DFT results

As4Se2S3 (C2/c), -3.6% uniaxial strain along [100], other dimensions held | rev-vdW-DF2 | theoretical smallest direct gap 0.564 eV
Li3GaTe4 (I-42m) | PBEsol | lowest optical phonon at the zone centre (negative if imaginary) 14.96 cm⁻¹